H-terminated Si(100)-(2×1) (one H per dimer atom), one impact of a neutral 50 eV Ar atom, incident at 75° from the normal, on a line that passes 1.61 Å from H 1.4 Å above the top and 0.75 Å from H 1.4 Å above the top, slab at 0 K | r2SCAN molecular dynamics (remark: not checked against measurements; one trajectory, not a mean) | kinetic energy of the scattered Ar: 35.86 eV | retained energy fraction of reflected Ar: 71.7 % | angle of emergence of the backscattered Ar from the normal: 74 ° | scattering angle of reflected Ar relative to the incident direction: 31 °
fluorinated monoclinic HfO2(-111), with 18.3 F per nm², after 4.6 exchanges per nm² of O for 2 F, one impact of a neutral 50 eV Ar atom, incident along the normal, aimed at a point 0.1 Å from the highest Hf atom, on a line that passes 1.35 Å from F 1.2 Å above the top and 1.67 Å from F 1.0 Å above the top, slab at 0 K | r2SCAN molecular dynamics (remark: not checked against measurements; one trajectory, not a mean) | kinetic energy of the scattered Ar: 17.53 eV | retained energy fraction of reflected Ar: 35.1 % | angle of emergence of the backscattered Ar from the normal: 22 ° | scattering angle of reflected Ar relative to the incident direction: 158 °